First-principles data

I4/mcm Cr5B3(001) on P4/nmm SnO(001) was studied in r2SCAN+rVV10 with HSE06 band edges (remark: this method failed a lab check: a barrier's change between two metals on one substrate), where its electron barrier height equals 0.27 eV and its hole barrier height equals -0.03 eV.
Within r2SCAN+rVV10 with HSE06 band edges, a Sn(100)/Cu3VSe4(110) Schottky contact (remark: this method failed a lab check: a barrier's change between two metals on one substrate) is found to have an electron barrier height of 0.97 eV and a hole barrier height of 0.73 eV.
a FePt(100)/La2Zr2O7(110) Schottky contact was studied in r2SCAN+rVV10 with HSE06 band edges (remark: this method failed a lab check: a barrier's change between two metals on one substrate), where its electron barrier height equals 1.39 eV and its hole barrier height equals 4.16 eV.
YIn on Ge(001) was studied in r2SCAN with HSE06 band edges (remark: this method failed its lab check), where its electron barrier height equals 0.35 eV and its hole barrier height equals 0.30 eV.
Pd(111) on rutile-structured SiO2(110) was studied in r2SCAN+rVV10 with HSE06 band edges, where its electron barrier height equals 3.78 eV. In experiments on Pd on SiO2 (amorphous), the Schottky barrier for electrons is 4.2 eV (film).
V2Ga5 on Ga2AsP(001) was studied in r2SCAN with HSE06 band edges (remark: this method failed its lab check), where its electron barrier height equals 1.01 eV and its hole barrier height equals 0.80 eV.
Within r2SCAN+rVV10 with HSE06 band edges, a ScRh3(100)/ScNiBi(100) Schottky contact (remark: this method failed a lab check: a barrier's change between two metals on one substrate) is found to have an electron barrier height of 0.32 eV and a hole barrier height of -0.12 eV.
AlN(0001) contacted by Ti3Sb was studied in r2SCAN with HSE06 band edges (remark: this method failed its lab check), where its electron barrier height equals 2.41 eV and its hole barrier height equals 3.19 eV.
amorphous Lu0.6Y0.4O1.29N0.14 on top of 4H-SiC was studied in r2SCAN with hybrid band edges (remark: a learned potential made the glass; this method failed a lab check: barrier for electrons), where its conduction band discontinuity ΔE_c (positive if higher in Lu0.6Y0.4O1.29N0.14) equals 0.144 eV.
Within r2SCAN, beryllium substituting for gallium at the Pd(001)/GaN(0001) interface (1.42×10¹⁴/cm²) (remark: the cell has a built-in field; a lone dopant may differ; an idealized interface; this method failed its lab check on Si and Ge) is found to have an n-type SBH of 1.29 eV and a barrier height for hole injection from the contact of 1.06 eV.
Within r2SCAN with HSE06 band edges, ZnO(0001) contacted by PtGe (remark: this method failed its lab check) is found to have an electron barrier height of 0.27 eV and a hole barrier height of 2.23 eV.
Re on Cd2SeTe(001) was studied in r2SCAN with HSE06 band edges (remark: this method failed a lab check: a barrier's change between two contacts on one III–V crystal; this method failed a lab check: a barrier's change between two nitrides or other such compounds on Si or Ge), where its electron barrier height equals 0.30 eV and its hole barrier height equals 0.80 eV.
Within r2SCAN+rVV10 with HSE06 band edges, Pbcn V2C(111) on P4/ncc Sr3SiO5(101) (remark: this method failed a lab check: a barrier's change between two metals on one substrate) is found to have an electron barrier height of 1.98 eV and a hole barrier height of 3.63 eV.
Within r2SCAN+rVV10 with HSE06 band edges, a V2C(010)/AlN(10-10) Schottky contact (remark: this method failed a lab check: a barrier's change between two metals on one substrate) is found to have an electron barrier height of 2.06 eV and a hole barrier height of 3.58 eV.
Within r2SCAN+rVV10 with HSE06 band edges, Ir(001) on β-gallia-structured Ga2O3(100) is found to have an electron barrier height of 0.80 eV. As measured, Ir on Ga2O3 (β) has a Schottky barrier for electrons of 1.29 eV (n-type, e-beam evaporated contact, ideality factor 1.45, I-V).
P4/mbm Nb3Si2(100) on I-4 ZnAl2Se4(001) was studied in r2SCAN+rVV10 with HSE06 band edges (remark: this method failed a lab check: a barrier's change between two metals on one substrate), where its electron barrier height equals 1.24 eV and its hole barrier height equals 1.99 eV.